First-principles data

| crystal | symmetry | system | functional | remark | result |
|---|---|---|---|---|---|
| one Se atom on freestanding h-BN monolayer with a V_B defect having its 3 rim sites occupied by substitutional O | - | at the penetration transition state | r2SCAN+rVV10 | bonds of the sheet break open | highest harmonic normal-mode frequency of the guest with all host atoms fixed 313 cm-1; harmonic vib. freq. of the guest (2nd highest, frozen host) 278 cm-1; 3rd highest harmonic wavenumber of the guest with the sheet frozen 101 cm-1 |
| ceria (CeO₂) | Fm3̄m | Ag interstitial | HSE | this charge state isn't settled | d_min(Ag–O), q = +3 2.02 Å; d_min(Ag–O), q = +2 2.16 Å; d_min(Ag–O), q = +1 2.41 Å; d_min(Ag–O), q = 0 2.41 Å; d_min(Ag–O), q = -1 2.43 Å |
| gas-phase ligand exchange Rh(MeCp)(chd) + Al(CH3)3 → Rh(CH3)(chd) + Al(MeCp)(CH3)2 | - | chd: 1,3-cyclohexadiene | transition-state theory with Eckart tunneling on r2SCAN-D4//ωB97X-D3(BJ) | not checked against measurements; in ωB97M-V at 300 °C it's limited by the products' separation, so only an upper bound | common logarithm of the high-pressure limiting rate coefficient in cm³ molecule⁻¹ s⁻¹ at 100 °C -34.0; common logarithm of the high-pressure limiting rate coefficient in cm³ molecule⁻¹ s⁻¹ at 200 °C -28.5; common logarithm of the high-pressure limiting rate coefficient in cm³ molecule⁻¹ s⁻¹ at 300 °C -24.9; common logarithm of the high-pressure limiting rate coefficient in cm³ molecule⁻¹ s⁻¹ at 400 °C -22.4 |
| HfO₄Zr | Pc | Mg replacing Hf complexed with Ta replacing Hf, polar orthorhombic phase, Hf and Zr in alternate (001) planes, charge 0, spin 1/2, about C1 symmetry, nucleus: O with 2 Hf at 2.02 to 2.21 Å and 1 Zr at 2.17 Å, 2.62 Å from the atom with the most spin | HSE | - | site-projected net spin of p character (PAW sphere) 0.056 electrons |
| O interstitial in amorphous In-Ga-Zn-O (In:Ga:Zn = 3:1:2) | - | averaged over sites, EF = CBM, ½O₂ reference | HSE06 (relaxed in HSE06) | a learned potential made the glass; not checked against measurements, and a related check on crystals missed | energy required to form the defect in charge state -2 -0.64 eV |
| polar orthorhombic HfO₂ | Pca2₁ | F replacing O complexed with Sc replacing Hf, charge +1, spin 1/2, on the O site with 3 Hf at a mean 2.10 Å, about C1 symmetry, nucleus: Sc with 6 O at 2.08 to 2.27 Å and 1 F at 2.15 Å, part of the defect, 2.27 Å from the atom with the most spin | PBEsol on HSE06 geometries | not checked against measurements; a lower, rearranged state exists; the electron may be partly the host's own | eQV_zz/h at the ⁴⁵Sc nucleus 16.1 MHz |
| adsorbed N₂ on Mo(110) with preadsorbed PF₃ at 3.6 per nm² | - | slab cell with a surface area of 1.12 nm² | rev-vdW-DF2 | - | shortest N-Mo distance (adsorbate N, surface Mo) 2.05 Å; d(N–N) in the adsorbate 1.31 Å |
| Si(111), with one OH on each top Si atom | - | reaction O-H* + HfCl4 → O-HfCl3* + HCl (first ligand exchange), in-plane supercell area 1.15 nm² | transition-state theory on rev-vdW-DF2//r2SCAN+rVV10 | r2SCAN+rVV10 missed its lab check on barriers | lg(r/s⁻¹) per free surface site, gas → TS, 1 Torr, 300 °C 4.2; lg(r/s⁻¹) per free surface site, gas → TS, 1 Torr, 400 °C 3.4; log10 of the rate coefficient in s⁻¹ for crossing the barrier out of the adsorbed state at 100 °C 8.5; log10 of the rate coefficient in s⁻¹ for crossing the barrier out of the adsorbed state at 200 °C 9.3; log10 of the rate coefficient in s⁻¹ for crossing the barrier out of the adsorbed state at 300 °C 9.8; log10 of the rate coefficient in s⁻¹ for crossing the barrier out of the adsorbed state at 400 °C 10.1 |